DFT results

According to HISS, a Si₂Ge≡Ge• centre near the SiO2/relaxed Si0.5Ge0.5(001) interface (depth in Si0.5Ge0.5 = 0.9 Å, relative to interface 1) (remark: one site in one model; one charge is only metastable; the same calculation in HSE06 failed its lab check on Si and SiC) has a (+1/0) charge transition level above the VBM of Si0.5Ge0.5 of -0.32 eV. At the HISS level, a missing silicon atom near the interface of pseudomorphic Si0.5Ge0.5 on Si(001) (2.0 Å deep on the Si side of interface 1, 4 Si bonds at the site) (remark: one site in one model; a nearby site is lower; a lower state of another sort isn't counted; the same calculation in HSE06 missed its lab check) shows a (0/-2) charge transition level above the VBM of Si0.5Ge0.5 of 0.44 eV. At the HSE06 level, Si dangling bond with mixed Ge/O/Si backbonding near the interface of a HfO2/SiO2 stack on Si0.5Ge0.5(001) pseudomorphic to Si (0.4 Å into the Si0.5Ge0.5 from interface 4, lower (001) face of Si0.5Ge0.5 against SiO2) (remark: one site in one model; this method failed its lab check on Si and SiC) shows a (0/-1) charge transition level above the VBM of Si0.5Ge0.5 of 0.51 eV, an energy from the 0/-1 defect transition level up to the Si0.5Ge0.5 CBM of 0.23 eV, a 0/-1 CTL referenced to the VBM of amorphous HfO2 of 4.24 eV, a CTL (0/-1) depth below the a-HfO2 CBM of 1.31 eV, a 0/-1 CTL referenced to the VBM of amorphous SiO2 of 4.80 eV and a CTL (0/-1) depth below the a-SiO2 CBM of 2.68 eV.